Relaxed structures from a DFT study of Ga on As's site near the interface of pseudomorphic In0.5Ga0.5As on InP(001)

They can include metastable forms and reference structures, such as a clean host or a free molecule. Learned potentials proposed many of the starting structures, and made any amorphous part.

A periodic cell (As111Ga49In144P80), relaxed in HSE06:
384
Lattice="11.8138 11.8138 0 -11.8138 11.8138 0 0 0 35.5036" pbc="T T T"
As -7.432 7.452 0.747
As 4.361 7.455 0.742
As -4.361 10.216 0.744
As 1.522 10.227 0.735
As -1.536 13.358 0.734
As -4.379 16.131 0.74
As 1.543 16.132 0.743
As -1.535 19.27 0.747
As 1.538 22.036 0.75
As -1.532 1.541 0.755
As 1.531 4.309 0.752
As -1.524 7.426 0.766
As 7.442 10.226 0.75
As -7.448 13.359 0.754
As 4.385 13.358 0.755
As 7.457 16.12 0.762
In -0.01 5.838 2.219
Ga -2.94 8.83 2.229
Ga 2.929 8.836 2.215
In -5.898 11.788 2.17
In -0.002 11.797 2.176
In 5.917 11.789 2.2
Ga -8.873 14.739 2.243
Ga -2.956 14.739 2.212
Ga 2.961 14.746 2.228
In -5.921 17.695 2.172
In 0.005 17.699 2.175
In 5.918 17.696 2.181
Ga -2.959 20.647 2.234
Ga 2.961 20.649 2.228
In -0.003 23.593 2.189
Ga 8.867 14.727 2.255
As -1.601 16.234 3.646
As -1.576 4.356 3.744
As 4.298 4.429 3.675
As -4.281 7.319 3.673
As 1.581 7.334 3.671
As -7.483 10.329 3.666
As -1.596 10.343 3.671
As 4.275 10.343 3.651
As 10.213 10.329 3.684
As -10.225 13.227 3.695
As -4.31 13.246 3.664
As 7.526 13.227 3.71
As 1.594 13.253 3.667
As 4.324 16.24 3.672
As -4.329 19.148 3.663
As 1.606 19.15 3.67
In -5.869 8.838 5.104
In -0.004 8.842 5.121
In 5.848 8.822 5.083
In -5.91 14.743 5.112
In 5.914 14.739 5.129
In 0.001 14.758 5.109
Ga -2.964 17.677 5.125
In -0.009 20.631 5.119
In -0.021 2.808 5.24
Ga -2.937 5.862 5.177
Ga 2.923 5.871 5.158
Ga 8.852 11.741 5.212
Ga -8.834 11.788 5.153
Ga -2.948 11.804 5.156
Ga 2.944 11.801 5.159
Ga 2.969 17.697 5.153
As -4.286 4.36 6.624
As 1.565 4.38 6.626
As -1.581 7.37 6.616
As 4.282 7.363 6.6
As -10.168 10.253 6.583
As -4.31 10.319 6.608
As 1.574 10.319 6.608
As 7.415 10.272 6.579
As -7.487 13.277 6.613
As -1.584 13.296 6.603
As 4.315 13.283 6.611
As -4.337 16.22 6.598
As 1.585 16.229 6.599
As -1.617 19.154 6.565
As 4.388 19.156 6.584
As 10.254 13.077 6.809
Ga -8.776 8.814 8.043
In -0.01 17.723 8.05
Ga -3.004 20.605 8.019
In -5.864 5.865 8.082
In -0.004 5.885 8.093
In 5.859 5.869 8.058
Ga -2.945 8.85 8.08
Ga 2.94 8.851 8.08
In -5.888 11.808 8.081
In -0.003 11.813 8.075
In 5.901 11.8 8.083
Ga 8.863 14.699 8.132
Ga -8.852 14.752 8.083
Ga -2.952 14.772 8.068
Ga 2.948 14.762 8.072
In 0.201 23.402 8.287
As -7.481 10.337 9.548
As -1.591 10.337 9.548
As 4.295 10.337 9.548
As -4.305 13.299 9.545
As 1.582 13.297 9.544
As -1.596 16.262 9.534
As 4.3 16.257 9.537
As -4.39 19.17 9.507
As 1.641 19.183 9.489
As -1.596 4.412 9.562
As 4.298 4.415 9.559
As -4.304 7.375 9.551
As 1.582 7.377 9.552
Ga 9.875 10.334 9.551
As -10.174 13.303 9.607
As 7.428 13.315 9.589
In 0.203 20.897 10.81
In -0.01 2.95 11.046
Ga -2.952 5.901 11.028
Ga 2.947 5.911 11.024
In -5.888 8.866 11.015
In -0.003 8.861 11.021
In 5.901 8.873 11.013
Ga -2.945 11.824 11.015
Ga 2.94 11.822 11.016
In -5.865 14.808 11.014
In -0.005 14.788 11.003
In 5.862 14.802 11.037
Ga 2.963 17.734 11.013
Ga -2.952 17.787 10.962
Ga -8.776 11.859 11.053
Ga 8.81 11.878 11.081
As -1.564 19.413 12.284
As 1.583 4.444 12.496
As -4.337 4.453 12.498
As -1.584 7.378 12.492
As 4.314 7.391 12.485
As -10.168 10.421 12.514
As -4.311 10.355 12.487
As 1.574 10.354 12.488
As 7.411 10.402 12.52
As -7.426 13.332 12.512
As -1.581 13.304 12.48
As 4.281 13.312 12.496
As 10.196 13.333 12.532
As -4.287 16.313 12.472
As 1.564 16.294 12.469
As 4.327 19.21 12.482
Ga 2.969 2.976 13.942
Ga -8.834 8.886 13.943
Ga -2.948 8.87 13.939
Ga 2.943 8.873 13.937
Ga 8.851 8.934 13.885
Ga -2.937 14.812 13.918
Ga 2.922 14.803 13.938
In -0.021 17.867 13.854
In -0.009 0.043 13.978
Ga -2.965 2.997 13.971
In -5.91 5.931 13.984
In 0 5.915 13.987
In 5.913 5.935 13.967
In -5.869 11.836 13.991
In -0.004 11.832 13.974
In 5.845 11.852 14.014
As 4.323 4.434 15.424
As -4.311 7.427 15.431
As 1.593 7.42 15.429
As -7.484 10.345 15.43
As -1.596 10.331 15.424
As 4.273 10.331 15.446
As 10.212 10.345 15.413
As -10.208 13.338 15.425
As 1.581 13.34 15.425
As 7.483 13.34 15.433
As -4.281 13.354 15.423
As 4.297 16.245 15.421
As -1.577 16.319 15.35
As -4.289 19.26 15.386
As 1.588 19.261 15.401
As -1.602 4.439 15.45
Ga -2.947 17.761 16.84
In 0.005 2.974 16.921
Ga -2.957 5.935 16.884
Ga 2.96 5.928 16.868
In -5.899 8.886 16.926
In -0.003 8.877 16.92
In 5.916 8.885 16.896
Ga -8.854 11.838 16.867
Ga -2.94 11.844 16.866
Ga 2.928 11.838 16.882
Ga 8.853 11.841 16.863
In -5.896 14.791 16.914
In -0.01 14.836 16.876
In 5.892 14.793 16.924
Ga 2.939 17.748 16.852
In -0.004 20.708 16.907
As 4.384 7.316 18.341
As 7.441 10.448 18.346
As -10.277 10.451 18.346
As -7.433 13.222 18.349
As -1.525 13.249 18.329
As 10.278 13.218 18.349
As -4.358 16.367 18.334
As 1.53 16.365 18.344
As -1.533 19.133 18.341
As 4.364 19.128 18.341
As -4.38 4.543 18.356
As 1.542 4.542 18.353
As -1.536 7.316 18.362
As 1.521 10.446 18.362
As -4.362 10.458 18.352
As 4.36 13.219 18.354
In -2.957 2.97 19.906
In 2.957 2.97 19.908
In 5.913 5.925 19.945
In -8.864 8.879 19.905
In -2.954 8.884 19.914
In 2.957 8.876 19.903
In 8.859 8.879 19.903
In -0.009 11.849 19.949
In -2.953 14.792 19.9
In 2.943 14.789 19.905
In -0.002 0.017 19.952
In -5.918 5.928 19.953
In 0.001 5.922 19.956
In -5.905 11.833 19.955
In 5.902 11.829 19.95
In -0.005 17.744 19.95
P 1.473 1.511 21.403
P -1.471 4.421 21.404
P -4.44 7.421 21.404
P 1.475 7.419 21.403
P 7.381 7.419 21.404
P -7.377 10.33 21.403
P -1.471 10.342 21.405
P 4.436 10.329 21.405
P -4.432 13.332 21.402
P 1.468 13.33 21.407
P 7.376 13.324 21.403
P -7.37 16.239 21.401
P -1.47 16.24 21.404
P 4.43 16.238 21.405
P 1.47 19.234 21.404
P -1.47 22.143 21.404
In -0.001 2.963 22.897
In -2.957 5.919 22.858
In 2.956 5.918 22.859
In -5.91 8.873 22.9
In 0.001 8.877 22.893
In 5.906 8.87 22.898
In -8.861 11.824 22.861
In -2.956 11.83 22.865
In 2.951 11.826 22.86
In 8.858 11.824 22.86
In -5.905 14.78 22.899
In -0.004 14.782 22.901
In 5.902 14.778 22.895
In -2.954 17.733 22.863
In 2.948 17.733 22.863
In -0.003 20.685 22.899
P -4.426 4.445 24.35
P 1.485 4.444 24.35
P -1.481 7.387 24.347
P 4.427 7.384 24.353
P -10.331 10.351 24.353
P -4.425 10.354 24.353
P 1.483 10.353 24.353
P 7.39 10.351 24.353
P -7.386 13.292 24.352
P -1.482 13.294 24.357
P 4.424 13.291 24.352
P 10.333 13.29 24.351
P -4.423 16.259 24.356
P 1.481 16.26 24.357
P -1.481 19.198 24.356
P 4.424 19.198 24.353
In -0.002 0.003 25.826
In -2.956 2.957 25.822
In 2.953 2.957 25.825
In -5.909 5.91 25.825
In -0.001 5.912 25.821
In 5.906 5.911 25.828
In -8.863 8.864 25.827
In -2.954 8.865 25.824
In 2.952 8.864 25.825
In 8.858 8.864 25.827
In -5.908 11.819 25.828
In -0.001 11.818 25.828
In 5.905 11.817 25.826
In -2.955 14.772 25.831
In 2.951 14.771 25.827
In -0.003 17.724 25.831
P 1.477 1.476 27.297
P -1.474 4.43 27.294
P -4.43 7.384 27.297
P 1.476 7.383 27.297
P 7.383 7.384 27.302
P -7.382 10.337 27.3
P -1.475 10.337 27.3
P 4.432 10.337 27.3
P -4.43 13.291 27.303
P 1.476 13.291 27.302
P 7.383 13.29 27.297
P -7.381 16.244 27.3
P -1.474 16.244 27.306
P 4.432 16.244 27.3
P 1.477 19.198 27.302
P -1.474 22.151 27.3
In -0.002 2.95 28.768
In -2.955 5.902 28.769
In 2.951 5.903 28.772
In -5.908 8.855 28.771
In -0.001 8.856 28.772
In 5.905 8.857 28.774
In -8.863 11.81 28.773
In -2.954 11.809 28.776
In 2.953 11.81 28.774
In 8.858 11.81 28.772
In -5.909 14.764 28.775
In -0.001 14.762 28.778
In 5.906 14.763 28.771
In -2.956 17.717 28.777
In 2.953 17.717 28.775
In -0.002 20.671 28.774
P 1.481 4.414 30.243
P -1.481 7.38 30.243
P 4.425 7.383 30.247
P -4.425 10.32 30.246
P 1.483 10.321 30.247
P 7.39 10.323 30.247
P -7.389 13.29 30.246
P 4.428 13.29 30.246
P 10.333 13.29 30.244
P -4.426 16.23 30.25
P 1.485 16.229 30.25
P 7.392 16.229 30.244
P -1.481 19.198 30.249
P 4.428 19.196 30.248
P 1.483 22.136 30.247
P -1.48 13.287 30.253
In -0.004 5.892 31.698
In -2.956 8.844 31.735
In 2.951 8.848 31.74
In -5.91 11.801 31.7
In 0.001 11.798 31.706
In 5.907 11.804 31.702
In -8.865 14.755 31.736
In -2.956 14.755 31.741
In 2.956 14.756 31.74
In 8.86 14.755 31.736
In -5.911 17.71 31.704
In 0 17.711 31.702
In 5.909 17.707 31.701
In -2.956 20.664 31.74
In 2.953 20.663 31.738
In -0.002 23.616 31.7
P -1.469 4.433 33.196
P 4.431 4.436 33.195
P -4.431 7.342 33.197
P 1.469 7.344 33.192
P -7.376 10.343 33.197
P -1.47 10.332 33.194
P 4.437 10.345 33.195
P 10.344 10.345 33.196
P -10.343 13.253 33.195
P -4.439 13.253 33.196
P 1.476 13.255 33.196
P 7.381 13.255 33.196
P 4.444 16.248 33.198
P -1.47 16.253 33.195
P -4.438 19.164 33.197
P 1.474 19.162 33.196
In -0.005 2.93 34.649
In -5.904 8.841 34.645
In 5.903 8.845 34.65
In -5.917 14.747 34.646
In 0.002 14.752 34.644
In -0.001 20.657 34.648
In -2.953 5.882 34.699
In 2.944 5.885 34.694
In -0.008 8.826 34.651
In -8.863 11.795 34.694
In -2.954 11.79 34.685
In 2.957 11.798 34.697
In 8.859 11.796 34.696
In 5.914 14.748 34.654
In -2.957 17.705 34.694
In 2.958 17.704 34.692

A periodic cell (As111Ga49In144P80, charge -1, net moment 1 μB), relaxed in HSE06:
384
Lattice="11.8138 11.8138 0 -11.8138 11.8138 0 0 0 35.5036" pbc="T T T"
As 1.535 4.327 0.747
As -7.437 7.464 0.744
As -1.529 7.456 0.749
As 4.366 7.466 0.742
As -4.363 10.232 0.738
As 1.525 10.238 0.734
As -7.443 13.374 0.747
As -1.534 13.366 0.733
As 4.377 13.371 0.747
As -4.376 16.142 0.741
As 1.539 16.144 0.743
As 7.448 16.14 0.749
As -1.535 19.281 0.748
As 1.536 22.051 0.749
As -1.533 1.556 0.752
As 7.443 10.237 0.75
In -0.004 5.88 2.195
Ga -2.946 8.848 2.228
Ga 2.937 8.851 2.219
In -5.898 11.802 2.171
In 0 11.806 2.18
In 5.911 11.805 2.193
Ga -2.953 14.749 2.216
Ga -8.866 14.755 2.239
Ga 2.957 14.758 2.229
Ga 8.861 14.751 2.242
In -5.912 17.71 2.179
In 0.004 17.712 2.182
In 5.911 17.71 2.183
Ga -2.954 20.664 2.241
Ga 2.957 20.661 2.231
In -0.003 23.61 2.195
As -1.599 16.243 3.649
As -1.588 4.417 3.696
As 4.305 4.443 3.674
As -4.296 7.345 3.67
As 1.59 7.349 3.67
As -7.488 10.346 3.659
As 10.214 10.347 3.685
As -1.595 10.352 3.672
As 4.285 10.352 3.653
As -10.219 13.253 3.683
As -4.309 13.257 3.666
As 1.595 13.262 3.669
As 7.514 13.252 3.687
As 4.315 16.254 3.671
As -4.32 19.161 3.668
As 1.599 19.167 3.674
In -5.892 8.85 5.113
In 0 8.851 5.124
In 5.876 8.853 5.099
In -5.907 14.755 5.12
In 0.001 14.766 5.117
In 5.91 14.753 5.126
Ga -2.95 17.694 5.138
In -0.006 20.654 5.138
In -0.019 2.892 5.172
Ga -2.947 5.887 5.166
Ga 2.94 5.892 5.165
Ga -8.843 11.797 5.153
Ga -2.951 11.81 5.161
Ga 2.951 11.81 5.16
Ga 8.853 11.786 5.196
Ga 2.959 17.71 5.158
As -4.305 4.397 6.613
As 1.576 4.402 6.614
As -1.582 7.38 6.613
As 4.308 7.378 6.603
As -10.192 10.305 6.59
As -4.319 10.326 6.609
As 1.583 10.325 6.61
As 7.454 10.293 6.584
As -7.491 13.29 6.609
As -1.584 13.298 6.607
As 4.322 13.286 6.612
As -4.33 16.23 6.602
As 1.581 16.236 6.607
As -1.615 19.172 6.58
As 4.353 19.183 6.596
As 10.253 13.205 6.692
In -0.001 5.891 8.089
In 5.885 5.889 8.079
Ga -8.831 8.838 8.059
Ga -2.951 8.854 8.08
Ga 2.957 8.858 8.083
In -5.904 11.811 8.082
In 0.001 11.814 8.078
In 5.926 11.808 8.08
Ga 8.859 14.726 8.097
Ga -8.857 14.761 8.089
Ga -2.952 14.776 8.076
Ga 2.952 14.765 8.071
In -0.008 17.738 8.065
In 5.924 17.699 8.078
Ga -2.944 20.666 8.076
In 0.079 23.497 8.2
As -4.312 7.378 9.549
As 1.589 7.38 9.549
As -7.495 10.337 9.548
As -1.592 10.337 9.548
As 4.319 10.337 9.548
Ga 10.068 10.335 9.55
As -4.312 13.296 9.546
As 1.589 13.294 9.547
As 4.306 16.249 9.542
As -1.594 16.258 9.543
As -4.349 19.175 9.521
As 1.62 19.189 9.528
As -1.594 4.415 9.553
As 4.306 4.425 9.554
As -10.194 13.298 9.566
As 7.466 13.311 9.576
In 0.08 20.801 10.898
In -0.008 2.934 11.03
Ga -2.952 5.898 11.019
Ga 2.952 5.908 11.024
In -5.904 8.862 11.013
In 0 8.859 11.017
In 5.926 8.865 11.017
Ga -8.831 11.835 11.036
Ga -2.951 11.82 11.015
Ga 2.956 11.816 11.013
Ga 8.869 11.819 11.022
In -5.89 14.788 11.018
In -0.002 14.782 11.007
In 5.886 14.783 11.017
Ga 2.957 17.726 11.007
Ga -2.956 17.76 10.999
As -1.563 19.282 12.405
As -4.331 4.444 12.494
As 1.58 4.437 12.489
As -1.585 7.376 12.488
As 4.321 7.387 12.484
As -4.319 10.348 12.486
As 1.582 10.349 12.486
As -10.193 10.369 12.505
As 7.452 10.381 12.513
As -7.462 13.305 12.499
As -1.582 13.294 12.483
As 4.307 13.296 12.492
As 10.198 13.315 12.517
As -4.306 16.276 12.483
As 1.576 16.272 12.481
As 4.322 19.198 12.486
Ga 2.958 2.963 13.938
Ga -8.844 8.877 13.943
Ga -2.952 8.864 13.935
Ga 2.95 8.864 13.936
Ga 8.852 8.888 13.901
Ga -2.948 14.786 13.93
Ga 2.939 14.782 13.931
In -0.019 17.782 13.924
In -0.008 0.02 13.958
Ga -2.951 2.981 13.957
In -5.908 5.919 13.975
In 0 5.908 13.979
In 5.909 5.92 13.97
In -5.892 11.823 13.983
In -0.001 11.822 13.972
In 5.874 11.821 13.998
As -1.6 4.431 15.446
As 4.314 4.42 15.425
As -4.31 7.417 15.429
As 1.594 7.412 15.427
As -7.489 10.328 15.436
As -1.596 10.322 15.424
As 4.283 10.322 15.443
As 10.213 10.327 15.411
As -10.216 13.321 15.422
As -4.297 13.328 15.426
As 1.589 13.325 15.425
As 7.492 13.327 15.428
As 4.304 16.232 15.422
As -1.589 16.256 15.4
As -4.301 19.236 15.409
As 1.594 19.235 15.413
In 0.003 2.962 16.914
Ga -2.954 5.926 16.88
Ga 2.956 5.916 16.867
In -5.899 8.872 16.924
In -0.001 8.868 16.916
In 5.91 8.87 16.903
Ga -8.858 11.827 16.865
Ga -2.947 11.826 16.868
Ga 2.936 11.824 16.877
Ga 8.858 11.825 16.855
In -5.903 14.778 16.913
In -0.005 14.794 16.901
In 5.9 14.778 16.917
Ga -2.954 17.736 16.854
Ga 2.946 17.733 16.857
In -0.004 20.691 16.902
As 4.376 7.303 18.349
As -10.279 10.438 18.347
As 7.441 10.438 18.346
As -1.53 13.218 18.347
As 10.277 13.207 18.348
As -4.367 16.347 18.347
As 1.534 16.348 18.349
As -1.534 19.118 18.344
As 4.369 19.115 18.348
As -4.377 4.533 18.355
As 1.537 4.53 18.353
As -1.535 7.308 18.363
As -4.364 10.442 18.358
As 1.524 10.436 18.362
As -7.439 13.21 18.352
As 4.365 13.209 18.354
In -0.001 0.008 19.948
In -2.955 2.961 19.902
In 2.955 2.962 19.907
In 5.908 5.915 19.95
In -8.863 8.869 19.903
In -2.952 8.873 19.916
In 2.954 8.867 19.905
In 8.859 8.868 19.9
In 5.905 11.82 19.948
In -2.954 14.778 19.904
In 2.949 14.777 19.906
In -0.003 17.732 19.948
In -5.912 5.917 19.954
In 0.001 5.914 19.954
In -5.906 11.824 19.954
In -0.006 11.828 19.957
P 1.471 1.504 21.405
P -1.471 4.415 21.406
P -4.438 7.412 21.409
P 1.473 7.411 21.408
P 7.379 7.412 21.404
P -7.378 10.322 21.405
P -1.471 10.328 21.415
P 4.436 10.322 21.406
P -4.434 13.321 21.408
P 1.47 13.32 21.41
P 7.377 13.317 21.404
P -7.375 16.23 21.407
P -1.47 16.231 21.406
P 4.433 16.23 21.408
P 1.47 19.226 21.405
P -1.471 22.136 21.403
In 0 2.958 22.896
In -2.955 5.912 22.86
In 2.955 5.912 22.862
In -5.909 8.867 22.9
In 0.002 8.867 22.899
In 5.907 8.865 22.897
In -8.861 11.819 22.86
In -2.956 11.823 22.867
In 2.953 11.819 22.861
In 8.859 11.818 22.858
In -5.907 14.774 22.9
In -0.002 14.775 22.9
In 5.906 14.772 22.896
In -2.954 17.727 22.861
In 2.95 17.727 22.861
In -0.002 20.68 22.896
P -4.425 4.44 24.353
P 1.483 4.44 24.353
P -1.481 7.38 24.353
P 4.427 7.38 24.354
P -10.332 10.348 24.353
P -4.426 10.349 24.357
P 1.484 10.349 24.356
P 7.39 10.347 24.353
P -7.388 13.287 24.354
P -1.481 13.29 24.358
P 4.426 13.287 24.354
P 10.332 13.286 24.352
P -4.423 16.256 24.355
P 1.482 16.256 24.356
P -1.481 19.194 24.354
P 4.424 19.194 24.355
In -0.001 0.002 25.825
In -2.954 2.954 25.824
In 2.953 2.955 25.826
In -5.908 5.908 25.825
In 0 5.909 25.825
In 5.907 5.91 25.828
In -8.862 8.863 25.826
In -2.954 8.862 25.826
In 2.954 8.862 25.826
In 8.86 8.863 25.826
In -5.909 11.817 25.828
In 0 11.817 25.828
In 5.907 11.815 25.826
In -2.954 14.771 25.829
In 2.953 14.769 25.826
In -0.001 17.724 25.828
P 1.476 1.476 27.299
P -1.475 4.429 27.297
P 4.432 4.431 27.3
P -4.431 7.383 27.298
P 1.477 7.383 27.299
P 7.384 7.385 27.301
P -7.383 10.337 27.3
P -1.475 10.337 27.3
P 4.434 10.337 27.3
P 10.339 10.337 27.3
P -4.431 13.292 27.301
P 1.477 13.291 27.301
P 7.384 13.29 27.299
P -1.475 16.246 27.302
P 4.432 16.244 27.3
P 1.476 19.198 27.301
In -0.001 2.951 28.771
In -2.954 5.904 28.77
In 2.953 5.906 28.773
In -5.908 8.858 28.771
In 0 8.858 28.772
In 5.907 8.86 28.774
In -8.862 11.812 28.774
In -2.954 11.813 28.774
In 2.955 11.813 28.773
In 8.86 11.812 28.774
In -5.908 14.767 28.774
In 0 14.766 28.774
In 5.907 14.765 28.772
In -2.954 17.721 28.776
In 2.953 17.72 28.774
In -0.001 20.673 28.774
P -1.481 1.48 30.245
P 1.482 4.419 30.244
P -7.388 7.388 30.246
P -1.481 7.385 30.242
P 4.426 7.388 30.245
P -4.426 10.326 30.243
P 1.484 10.326 30.244
P 7.39 10.327 30.247
P -7.389 13.294 30.245
P -1.481 13.294 30.246
P 4.427 13.294 30.245
P -4.425 16.235 30.247
P 1.483 16.235 30.247
P 7.391 16.233 30.244
P -1.481 19.203 30.248
P 1.482 22.141 30.247
In -0.001 5.9 31.7
In -2.955 8.852 31.733
In 2.954 8.856 31.739
In -5.909 11.808 31.7
In 0.002 11.808 31.7
In 5.908 11.81 31.703
In -8.863 14.762 31.738
In -2.954 14.763 31.739
In 2.955 14.763 31.738
In 8.861 14.762 31.739
In -5.907 17.717 31.703
In 0 17.717 31.703
In 5.908 17.715 31.7
In -2.954 20.671 31.742
In 2.953 20.67 31.739
In -0.001 23.623 31.703
P -1.469 4.443 33.194
P 4.434 4.445 33.191
P -4.434 7.354 33.191
P 1.47 7.354 33.19
P -1.47 10.346 33.185
P -7.377 10.352 33.194
P 4.437 10.352 33.193
P 10.344 10.353 33.196
P -10.343 13.263 33.194
P -4.437 13.262 33.191
P 1.474 13.263 33.191
P 7.38 13.263 33.195
P -1.47 16.26 33.194
P 4.44 16.258 33.193
P -4.436 19.171 33.196
P 1.472 19.171 33.195
In -0.005 8.847 34.643
In -5.906 8.851 34.645
In -5.911 14.758 34.645
In 0.002 14.761 34.645
In 5.909 14.76 34.65
In -0.002 2.943 34.651
In -2.954 5.897 34.695
In 2.95 5.897 34.693
In 5.906 8.855 34.651
In -8.862 11.805 34.697
In -2.951 11.801 34.683
In 2.955 11.808 34.694
In 8.86 11.806 34.7
In -2.954 17.714 34.697
In 2.956 17.712 34.693
In 0 20.667 34.652
